Computed values

crystal & symmetry & case & method & remark & result & measured \\
\hline
MoSn$_2$ (0001) & P6$_2$22, #180 & film thickness 12.3 Å & DFT-LDA & - & nearest-neighbor distance averaged over all atoms 2.754 Å; vertical distance between the film's topmost and bottommost nuclei 10.07 Å; shortest interatomic contact 2.652 Å & - \\
beta-Sn$_3$N$_4$ (0001) & - & film thickness 8.7 Å & vdW-DF & doubtful: it includes the strain energy of another functional's geometry & surface energy γ 1.4 J/m^2 & - \\
RhCo3Ni4Al8 & P4/mmm & - & DFT-LDA & - & average DOS within approximately ±0.4 eV of the Fermi level 0.510 states/eV per atom & - \\
NaH & Fm-3m & neutral Li interstitial, 32-atom cell, H-rich & GGA-PBE & doubtful: it includes the strain energy of another functional's geometry & energy of formation 2.2 eV & - \\
HfS$_2$ & - & I substituting for S in a sheet, 1/24 substitution & HSE06 hybrid DFT & - & computed largest eigenvalue gap in the neighborhood of the Fermi level 1.776 eV; computed energy of the lowest unoccupied state relative to the highest occupied state 0.069 eV; total spin moment per cell 1 μ_B; max. atomic spin moment m$_s$ 0.059 μ_B & - \\
ordered Mg$_{0.5}$Cd$_{0.5}$S (11-20) & P3m1, #156 & film thickness 6.1 Å & r2SCAN meta-GGA & - & conduction band minimum below the vacuum level 3.4 eV & - \\
NbMoCr$_2$N$_2$ (110) & P4mm, #99 & film thickness 6.4 Å & GGA-PBEsol & doubtful: it includes the strain energy of another functional's geometry & surface energy γ 2.2 J/m^2 & - \\
GaAl3N3P & P3m1 & (11-20) surface, 5.0 Å film & revPBE & - & conduction band minimum below the vacuum level 3.7 eV & - \\
HfNbN$_2$ (11-20) & P-6m2, #187 & film thickness 4.6 Å & GGA-PBE & - & vacuum work function 3.8 eV & - \\
BiSb (11-20) & R3m, #160 & film thickness 6.7 Å & GGA-PBE & doubtful: it includes the strain energy of another functional's geometry & surface energy γ 0.4 J/m^2 & - \\
Co$_2$GaAs & - & film, in (001) orientation,, ≈9-Å-thick layer with the outermost Co substituted by Ni, indices in the ordered crystal's lattice basis & GGA-PBEsol & - & average DOS within approximately ±0.2 eV of the Fermi level 0.737 states/eV per atom & - \\
ZnSiN2 & R3m & neutral Si vacancy, 28-atom cell & PBE+D3(BJ) & - & largest atomic shift in the host crystal 0.494 Å & - \\
BrK2PPb & Cmmm, no. 65 & - & PBE+D3 & doubtful: the k-mesh, or the interpolation on it, may be too coarse & average volume per atom 36 Å³/atom & - \\
ordered W$_{0.25}$Mo$_{0.75}$Se$_{0.25}$Te$_{1.75}$ & Pm, #6 & free-standing 2D crystal, 2 layers thick & vdW-DF-cx & - & average DOS within approximately ±0.2 eV of the Fermi level 0.305 states/eV per atom & - \\
RuNi$_2$Si$_6$ (100) & I4/mmm, #139 & film thickness 5.8 Å & GGA-PBE & - & nearest-neighbor distance averaged over all atoms 2.328 Å; vertical distance between the film's topmost and bottommost nuclei 4.037 Å; shortest interatomic contact 2.287 Å & - \\
MoGeSi & Pnma, #62 & neutral vacancy on the Si sublattice, 24 atoms per supercell, pure elements as reference & GGA-PBEsol & - & energy of formation 3.9 eV & - \\
NiAs-type VP (10-10) & - & film thickness 5.3 Å & GGA-PBEsol & - & vacuum work function 4.9 eV & - \\
MnCoPdNi (110) & Pmm2, #25 & film thickness 6.3 Å & GGA-PBEsol & - & net spin moment 1.6 Bohr magnetons per atom & - \\
ordered Si$_{1.5}$Ge$_{0.5}$C (010) & Cc, #9 & film thickness 15.1 Å & HSEsol & - & conduction band minimum below the vacuum level 5.0 eV & - \\
Cu$_2$AgTaSe$_4$ & P-42m, #111 & - & GGA-PBEsol & - & ΔH$_f$ -0.4 eV atom⁻¹ & - \\
AlSb (110) & - & film thickness 13.1 Å & optB86b-vdW & - & conduction band minimum below the vacuum level 4.3 eV & electron affinity 3.65 eV (single crystal, (110) face, photoelectric threshold minus gap) \\
AuCuSn$_8$ (100) & C222, #21 & film thickness 10.0 Å & revPBE & - & vacuum work function 4.0 eV & - \\
HfTi$_2$N$_3$ & P-3m1, #164 & neutral vacancy on the Hf sublattice, 24-atom simulation cell & LAK & - & average DOS within approximately ±0.4 eV of the Fermi level 0.339 states/eV per atom & - \\
2H-Ag (0001) & - & film thickness 9.4 Å & SCC-DFTB (tight binding) & - & surface energy γ 1.1 J/m^2 & Ag (Fm-3m): mean surface energy 1.14 J/m² \\